r2SCAN run on BaMg2Zn in Cmcm, orthorhombic finished: mean Bader charge on barium atoms = 1.08 e, mean Bader charge on magnesium atoms = 0.78 e, mean Bader charge on zinc atoms = -2.63 e